Simulation summary

* ScAl (No. 221), Si in solid solution, chemical potentials bounded by the elemental phases or spontaneous vacancy formation, competing compounds not considered: DFT-r2SCAN (remark: this method missed its lab check; may not be converged with the cell's size; this route is in doubt) equilibrium activation energy of diffusion by Sc vacancies, from its most stable site (Sc-rich) 4.63 eV, equilibrium activation energy of diffusion by Sc vacancies, from its most stable site (Al-rich) 1.68 eV